Calculations on an O atom (neighbours Ga at 1.86 Å (which has 5 O), Ga at 1.86 Å (3 O), Ga at 2.16 Å (5 O); 3.13 Å from the defect) at an O vacancy (charge 0; the missing O was bonded to 1 In and 2 Ga; nearest metals Ga at 1.4 Å, Ga at 1.5 Å, In at 2.3 Å, In at 3.3 Å and In at 3.7 Å) in amorphous phase of InGaZnO4 (270 K/ps quench) (broadening = 1 eV, energy calibrated to expt. ZnO peak) with r2SCAN with half a core hole (remark: such values missed their lab check; a learned potential made the glass; includes a lasting rearrangement of the glass) yield an O K-edge onset energy (σ = 0.25 Mb) of 531.86 eV, an absorption-weighted mean photon energy ⟨E⟩ at the O K edge from 528 to 548 eV of 538.89 eV, a 1st peak energy in O K-XANES (of 2 peaks) of 535.0 eV and an energy of the 2nd of 2 maxima in the oxygen K-edge X-ray absorption spectrum of 539.6 eV.
Calculations on the mean spectrum of 8 random O atoms in amorphous 1:1:2 indium-gallium-zinc oxide (defect-free, melt-quenched sample 6, broadened by 1 eV, energy scale aligned to the experimental peak of ZnO) with r2SCAN with half a core hole (remark: such values missed their lab check; a learned potential made the glass) yield an O K-edge onset energy (σ = 0.25 Mb) of 531.88 eV, an absorption-weighted mean photon energy ⟨E⟩ at the O K edge from 528 to 548 eV of 538.87 eV, a 1st peak energy in O K-XANES (of 2 peaks) of 535.1 eV and an energy of the 2nd of 2 maxima in the oxygen K-edge X-ray absorption spectrum of 537.5 eV.
Calculations on an O atom (neighbours Zn at 1.92 Å (which has 3 O), Ga at 2.10 Å (5 O), In at 2.10 Å (5 O), In at 2.58 Å (6 O); 3.3 Å from the defect) at an O vacancy (charge 0; the missing O was bonded to 1 In, 1 Ga and 1 Zn; nearest metals Ga at 1.5 Å, In at 1.7 Å, Zn at 2.3 Å, In at 3.2 Å and Zn at 3.4 Å) in amorphous 4:2:3 indium-gallium-zinc oxide (broadening = 1 eV, energy calibrated to expt. ZnO peak) with r2SCAN with half a core hole (remark: such values missed their lab check; a learned potential made the glass) yield an O K-edge onset energy (σ = 0.25 Mb) of 531.39 eV, an absorption-weighted mean photon energy ⟨E⟩ at the O K edge from 528 to 548 eV of 538.30 eV, a 1st peak energy in O K-XANES (of 4 peaks) of 533.1 eV, an energy of the 2nd of 4 maxima in the oxygen K-edge X-ray absorption spectrum of 536.1 eV, an O K-edge XANES peak position (peak 3 of 4) of 540.2 eV and a position of the 4th of 4 absorption peaks at the O K edge of 546.9 eV.
With r2SCAN with half a core hole, we obtain for an O atom (of a hydroxyl; neighbours Ga at 1.86 Å (which has 5 O), Ga at 1.94 Å (5 O); H at 0.997 Å; 1.0 Å from the defect) at interstitial H (charge +1; as a hydroxyl; nearest metals Ga at 2.3 Å, Ga at 2.3 Å, Ga at 2.5 Å, Ga at 3.3 Å and Ga at 3.3 Å) in amorphous gallium-zinc oxide (5:1 Ga:Zn) (broadening = 1 eV, energy calibrated to expt. ZnO peak) (remark: such values missed their lab check; a learned potential made the glass) an O K-edge onset energy (σ = 0.25 Mb) of 534.36 eV, an absorption-weighted mean photon energy ⟨E⟩ at the O K edge from 528 to 548 eV of 540.96 eV, a 1st peak energy in O K-XANES (of 3 peaks) of 536.1 eV, an energy of the 2nd of 3 maxima in the oxygen K-edge X-ray absorption spectrum of 542.2 eV and an O K-edge XANES peak position (peak 3 of 3) of 546.3 eV.